We ran r2SCAN with HSE06 band edges on O-site N (NO) in BiSrO₂Br in Cmcm (growth conditions most conducive to defect formation) and found that its defect formation energy of the +3 charge state for EF at the valence band edge is 1.12 eV, its defect formation energy of the +2 charge state for EF at the valence band edge is 1.36 eV, its defect formation energy of the 0 charge state for EF at the valence band edge is 3.56 eV and its defect formation energy of the -1 charge state for EF at the valence band edge is 5.10 eV.
We ran r2SCAN with HSE06 band edges on Ge vacancy in Ba2GeO4 in P21/c (in the growth that favours it most) (remark: further charges may be stable) and found that its defect formation energy of the +3 charge state for EF at the valence band edge is -1.86 eV, its defect formation energy of the +2 charge state for EF at the valence band edge is -1.04 eV, its defect formation energy of the +1 charge state for EF at the valence band edge is 0.64 eV, its defect formation energy of the 0 charge state for EF at the valence band edge is 2.92 eV, its defect formation energy of the -1 charge state for EF at the valence band edge is 5.74 eV and its defect formation energy of the -2 charge state for EF at the valence band edge is 8.45 eV.